DFT results

With DFT-HSE06, we obtain for V_O + 2 H near the a-HfO<sub>2</sub>/a-InGaZn<sub>4</sub>O<sub>7</sub> interface (0.9 Å into the a-InGaZn<sub>4</sub>O<sub>7</sub> from interface 2) (remark: one site in one model; a nearby site is lower; a lower state of another sort isn't counted; a lower structure may be missing; the passivant doesn't stay bonded at the defect; not checked against measurements) a H binding energy, positive when bound, referenced to 2 separate H_i 5.8 Å into a-InGaZn<sub>4</sub>O<sub>7</sub>, E<sub>F</sub> at the VBM of a-InGaZn<sub>4</sub>O<sub>7</sub> of 0.83 eV.